Simulation summary

Within r²SCAN, orthorhombic ZrSi in Pnma, No. 62 is found to have an elastic constant C$_{11}$ of 241 GPa, an elastic constant C$_{12}$ of 113 GPa, an elastic constant C$_{13}$ of 76.0 GPa, an elastic constant C$_{22}$ of 251 GPa, an elastic constant C$_{23}$ of 80.6 GPa and an elastic constant C$_{33}$ of 310 GPa.
tetragonal LiSc$_2$SnO in P4/mmm, No. 123 was studied in r²SCAN, where its nearest-neighbour Li–O distance equals 2.11 Å, its nearest-neighbour Sc–O distance equals 2.19 Å and its nearest-neighbour Sc–Sn distance equals 3.04 Å.
orthorhombic Ta$_2$Ru$_5$P in Pbam, No. 55 was studied in r²SCAN, where its unscreened plasma energy of the conduction electrons equals 2.78 eV, its minimum unscreened ħω_p over polarizations equals 2.39 eV, its lowest plasmon frequency equals 17.50 eV, its solar energy absorption of an opaque layer equals 44 %, its visible transmittance T$_{vis}$ at a film thickness of 10 nm equals 15 % and its hyperbolic spectral bandwidth Δ(ħω) equals 0.00 eV.
Within r²SCAN+rVV10, AlTe in R-3m is found to have a volume of 31.4 Å3/atom.
monoclinic Li$_2$SnSe$_3$ in Cc, No. 9 was studied in r²SCAN+rVV10 shifted to the HSE06 gap, where its theoretical optical absorption onset relative to E$_g$ equals 0.07 eV, its direct absorption edge (α = 10 μm⁻¹) equals 2.98 eV, its direct absorption coefficient at 589 nm equals 0.00 per μm and its ideal solar conversion efficiency of a 0.5 micron thick PV cell without phonon-assisted absorption equals 16.2 %.
monoclinic Rb$_3$CoF$_6$ in C2/m, No. 12 was studied in r²SCAN+U, where its heat of formation equals -2.72 eV/atom.
triclinic NpSe$_4$Br$_6$ in P-1, No. 2 was studied in r²SCAN+rVV10, where its opposite-spin valence band edge below the VBM equals 0.46 eV and its conduction band edge splitting ΔE$_c$ between spin channels equals 0.02 eV.
orthorhombic Pd$_2$Cu$_5$Al in Pbam, No. 55 was studied in r²SCAN, where its real part ε$_1$ of the complex permittivity for 633 nm light equals -11 and its imaginary part of the dielectric function at 633 nm equals 12.
Within r²SCAN, orthorhombic Ho$_2$Cu$_2$O$_5$ in Pna2$_1$, No. 33 is found to have an elastic constant C$_{44}$ of 51.0 GPa, an elastic constant C$_{55}$ of 73.4 GPa and an elastic constant C$_{66}$ of 35.0 GPa.
monoclinic SrHfS$_3$ in C2/m, No. 12 was studied in r²SCAN+rVV10, where its average partial charge on strontium by Bader partitioning equals 1.53 e, its average partial charge on hafnium by Bader partitioning equals 2.26 e and its average partial charge on sulfur by Bader partitioning equals -1.26 e.
Y8RhAg2 in C2/m was studied in r²SCAN, where its saturation magnetization equals 0.037 T and its P(E$_F$) equals 15 %.
Within HSE, orthorhombic CsCuCl$_2$F in Fmmm, No. 69 is found to have a largest unsigned sphere-projected magnetic moment among copper sites of 0.71 μB.